Within PBEsol, Ru3PtNi2 (P3m1, No. 156) is found to have a formation energy per atom of 0.06 eV/atom.
Within vdW-DF3-opt1, Hf3LiAl2 (P4/mmm, No. 123) is found to have a formation energy per atom of -0.12 eV/atom.